Calculated properties

Q: What does r2SCAN with HSE06's shift give for glassy silicon calcium aluminum oxynitride (Si0.72Ca0.17Al0.11O0.562N0.809) (remark: a learned potential made the glass)?
A: The theoretical optical gap E_opt from Tauc extrapolation is 4.98 eV and the refractive index n at λ = 633 nm is 1.879.

Task: estimate the r2SCAN with HSE06's shift result for glassy hafnium strontium oxynitride (Hf0.72Sr0.28O1.294N0.284) (remark: a learned potential made the glass).
Answer: theoretical optical gap E_opt from Tauc extrapolation 3.98 eV and refractive index n at λ = 633 nm 2.101

Q: What does r2SCAN with HSE06's shift give for glassy As0.35Sb0.25S0.24Te0.16 (remark: a learned potential made the glass; this method failed a lab check: Tauc gap, between like materials)?
A: The theoretical optical gap E_opt from Tauc extrapolation is 0.877 eV.

Q: What does r2SCAN with HSE06's shift give for glassy Te0.67As0.33 (remark: a learned potential made the glass; this method failed a lab check: Tauc gap, between like materials)?
A: The theoretical optical gap E_opt from Tauc extrapolation is 0.712 eV.

Task: estimate the r2SCAN with HSE06's shift result for glassy Te0.35Sb0.34Ge0.31 (remark: a learned potential made the glass; this method failed a lab check: Tauc gap, between like materials).
Answer: theoretical optical gap E_opt from Tauc extrapolation 0.397 eV

Q: What does r2SCAN with HSE06's shift give for amorphous La90Zr10 oxynitride with 39% N (remark: a learned potential made the glass)?
A: The theoretical optical gap E_opt from Tauc extrapolation is 2.86 eV and the refractive index n at λ = 633 nm is 2.401.

Task: estimate the r2SCAN with HSE06's shift result for amorphous Si54Ba34Al12 oxide (remark: a learned potential made the glass).
Answer: theoretical optical gap E_opt from Tauc extrapolation 6.04 eV and refractive index n at λ = 633 nm 1.635

Task: estimate the r2SCAN with HSE06's shift result for glassy Hf0.5Al0.25La0.2Ta0.05O1.8 (remark: a learned potential made the glass).
Answer: theoretical optical gap E_opt from Tauc extrapolation 5.40 eV and refractive index n at λ = 633 nm 2.009

Q: What does r2SCAN with HSE06's shift give for glassy Si0.59Y0.24Al0.17O1.79 (remark: a learned potential made the glass)?
A: The theoretical optical gap E_opt from Tauc extrapolation is 6.51 eV and the refractive index n at λ = 633 nm is 1.635.

Task: estimate the r2SCAN with HSE06's shift result for glassy silicon zirconium lanthanum oxynitride (Si0.66Zr0.19La0.15O1.065N0.573) (remark: a learned potential made the glass).
Answer: theoretical optical gap E_opt from Tauc extrapolation 4.30 eV and refractive index n at λ = 633 nm 1.938

Q: What does r2SCAN with HSE06's shift give for glassy Si0.5Al0.31Zr0.19O1.85 (remark: a learned potential made the glass)?
A: The theoretical optical gap E_opt from Tauc extrapolation is 5.80 eV and the refractive index n at λ = 633 nm is 1.676.

Q: What does r2SCAN with HSE06's shift give for glassy zirconium yttrium oxynitride (Zr0.56Y0.44O0.746N0.689) (remark: a learned potential made the glass)?
A: The theoretical optical gap E_opt from Tauc extrapolation is 3.07 eV and the refractive index n at λ = 633 nm is 2.467.